{"compound": "YSi (yttrium monosilicide)", "space_group": "Cmcm", "system": "randomly distributed Si vacancies, 6.2 per 100 lattice sites, or 12% of the Si sites, begun with parallel moments", "method": "PBEsol", "remark": "relaxed without spin", "shortest Si–Si distance [angstrom]": 2.42, "smallest separation between any silicon atom and its nearest yttrium neighbour [angstrom]": 2.83, "shortest Y–Y distance [angstrom]": 3.43}